DFT results

* HfIr2Mg(110) [P4/mmm], d_slab = 11.4 Å: PBEsol work function 4.58 eV
* CaGePt(100) [Imm2], d_slab = 8.6 Å: PBEsol work function 3.65 eV